Computed values

According to DFT-PBEsol, the (10-10) surface of Fe2PtNi (R-3m) (4.5 Å film) has a surface formation energy of 2.25 J m-2. According to PET-OMAD-S (machine-learned potential), YGa3(10-11) (R-3m) (10.4 Å thick layer) has a surface formation energy of 0.94 J m-2. According to DFT-HSE06, TaNbNi(110) (Fmmm) (4.2 Å thick layer) (remark: doubtful: it includes the strain energy of another functional's geometry) has a surface formation energy of 2.61 J m-2. At the rev-vdW-DF2 level, SrMg4(110) (I4/m) (10.2 Å thick layer) (remark: doubtful: it includes the strain energy of another functional's geometry) shows a surface formation energy of 0.63 J m-2. According to HSE03, ZrTaSi(001) (I4/mmm) (21.9 Å thick layer) (remark: doubtful: it includes the strain energy of another functional's geometry) has a surface formation energy of 1.92 J m-2. At the DFT-r2SCAN level, VSn2(101) (I4/mcm) (6.2 Å thick layer) shows a surface formation energy of 0.82 J m-2. According to PET-OMat-S (machine-learned potential), MgCuP(10-10) (P-62m) (16.3 Å thick layer) has a surface formation energy of 1.00 J m-2. At the DFT-HSE06 level, the (100) surface of NaLaTiO4 (P4/nmm) (9.4 Å film) shows a surface formation energy of 0.90 J m-2. At the DFT-r2SCAN level, Hf5MnRh4(110) (P4/mmm) (6.8 Å thick layer) (remark: doubtful) shows a surface formation energy of 1.67 J m-2. According to DFT-r2SCAN, Ti2Ni(001) (I4/mmm) (14.4 Å thick layer) has a surface formation energy of 2.26 J m-2. At the SevenNet-l3i5 (machine-learned potential) level, YAsO(100) (Imm2) (3.9 Å thick layer) (remark: doubtful) shows a surface formation energy of 0.67 J m-2. According to SG4, CaCu2O3(100) (Pmmn) (8.1 Å thick layer) (remark: doubtful: it includes the strain energy of another functional's geometry) has a surface formation energy of 0.58 J m-2. At the HSE12s+SOC level, the (11-20) surface of In2Ga3PSb4 (R3m) (6.5 Å film) (remark: doubtful: it includes the strain energy of another functional's geometry) shows a surface formation energy of 0.46 J m-2. According to DFT-r2SCAN, CaNiIn2(001) (Cmcm) (11.3 Å thick layer) has a surface formation energy of 1.17 J m-2. According to DFT-HSE06, the (001) surface of Pd2InSb (P21/c) (15.4 Å film) (remark: doubtful: it includes the strain energy of another functional's geometry) has a surface formation energy of 1.20 J m-2. According to HSE12s, Ti5Ir6Zn(001) (Immm) (18.5 Å thick layer) (remark: doubtful: it includes the strain energy of another functional's geometry) has a surface formation energy of 2.77 J m-2. According to r²SCAN+SOC, the (100) surface of TiTaSb (I4/mmm) (4.0 Å film) has a surface formation energy of 1.75 J m-2. At the BEEF-vdW level, PtSbSe(010) (Pmn2_1) (5.2 Å thick layer) (remark: doubtful: it includes the strain energy of another functional's geometry) shows a surface formation energy of 1.21 J m-2. At the r²SCAN+D3(BJ) level, the (11-20) surface of CdGaSbTe (R3m) (8.8 Å film) (remark: doubtful: it includes the strain energy of another functional's geometry) shows a surface formation energy of 0.48 J m-2. At the DFT (LDA) level, Hf2NiGe2(010) (C2/m) (7.8 Å thick layer) (remark: doubtful: it includes the strain energy of another functional's geometry) shows a surface formation energy of 2.52 J m-2. According to DFT-r2SCAN, Ti3CN2(100) (P4/nmm) (6.0 Å thick layer) has a surface formation energy of 3.29 J m-2. At the HISS level, Pt7Pd2(0001) (P-31m) (20.3 Å thick layer) (remark: doubtful: it includes the strain energy of another functional's geometry) shows a surface formation energy of 1.58 J m-2. At the vdW-DF level, Hf6Sb2As(10-10) (P-62m) (12.9 Å thick layer) (remark: doubtful: it includes the strain energy of another functional's geometry) shows a surface formation energy of 1.21 J m-2. According to DFT-HSE06, BiSO3F(010) (P2_1/m) (7.1 Å thick layer) (remark: doubtful: it includes the strain energy of another functional's geometry) has a surface formation energy of 0.23 J m-2.